Q: What does rev-vdW-DF2 on r2SCAN+rVV10 geometries give for single Nb atom on freestanding monolayer h-BN with a divacancy (remark: the same calculation in r2SCAN+rVV10 missed its lab check)?
A: The depth of the deepest binding site below the free-atom energy (positive if bound) is 9.41 eV, the energy at the penetration transition state, referenced to the free atom is -8.33 eV, the energy at the most stable site relative to an adatom on the pristine sheet is -8.37 eV and the transition-state energy for passing through the sheet, relative to an adatom on the pristine sheet is -7.29 eV.

Q: What does RPBE on rev-vdW-DF2 geometries give for lone tantalum atom on a free-standing one-layer 1H-NbS2 membrane with one vacant S column (two S atoms missing) (remark: the same calculation in r2SCAN+rVV10 missed its lab check; includes a lasting relaxation of the sheet)?
A: The depth of the deepest binding site below the free-atom energy (positive if bound) is 6.96 eV, the energy at the penetration transition state, referenced to the free atom is -5.40 eV, the energy at the most stable site relative to an adatom on the pristine sheet is 0.01 eV and the transition-state energy for passing through the sheet, relative to an adatom on the pristine sheet is 1.58 eV.

Q: What does HSE06+rVV10 on r2SCAN+rVV10 geometries give for isolated Fe atom on substrate-free 1T-HfS2 single layer with a cross-layer S vacancy pair on nearest-neighbour top and bottom sites (remark: the same calculation in r2SCAN+rVV10 missed its lab check)?
A: The depth of the deepest binding site below the free-atom energy (positive if bound) is 3.42 eV, the energy at the penetration transition state, referenced to the free atom is -1.38 eV, the energy at the most stable site relative to an adatom on the pristine sheet is -0.73 eV and the transition-state energy for passing through the sheet, relative to an adatom on the pristine sheet is 1.31 eV.

Q: What does RPBE on r2SCAN+rVV10 geometries give for an Fe atom adsorbed on free-standing defective graphene with a tetravacancy, one C and its first-neighbour shell being absent (remark: the same calculation in r2SCAN+rVV10 missed its lab check)?
A: The depth of the deepest binding site below the free-atom energy (positive if bound) is 2.83 eV and the energy at the most stable site relative to an adatom on the pristine sheet is -2.85 eV.

Q: What does r2SCAN+rVV10 give for one Sc atom on free-standing graphene with a six-atom hole (one ring) whose 6 rim atoms are replaced by O (remark: this method missed its lab check)?
A: The depth of the deepest binding site below the free-atom energy (positive if bound) is 2.04 eV, the ΔE at the most stable site vs. bulk Sc is 2.15 eV and the energy at the most stable site relative to an adatom on the pristine sheet is -0.49 eV.

Q: What does RPBE on r2SCAN+rVV10 geometries give for single Cd atom on suspended single-layer 1T-PtSe2 with one V_Se in the top face (remark: the same calculation in r2SCAN+rVV10 missed its lab check)?
A: The depth of the deepest binding site below the free-atom energy (positive if bound) is 0.09 eV, the energy at the penetration transition state, referenced to the free atom is 1.46 eV, the energy at the most stable site relative to an adatom on the pristine sheet is -0.50 eV and the transition-state energy for passing through the sheet, relative to an adatom on the pristine sheet is 1.05 eV.

Q: What does DFT (r2SCAN) give for an interstitial boron atom paired with a substitutional phosphorus atom on the copper site in Cu (space group Fm-3m, #225) (108-site supercell, 3.40 Å apart, sharing 3 host neighbours, B beside 6 Cu) (remark: not checked against measurements; the lone B has another site of nearly the same energy)?
A: The binding energy E_b (positive values indicate an attractive interaction) is -0.108 eV.

Task: estimate the rev-vdW-DF2 on r2SCAN+rVV10 geometries result for one Pd atom on free-standing pristine monolayer 1H-MoSe2 (remark: the same calculation in r2SCAN+rVV10 missed its lab check).
Answer: depth of the deepest binding site below the free-atom energy (positive if bound) 2.17 eV and energy at the penetration transition state, referenced to the free atom 1.14 eV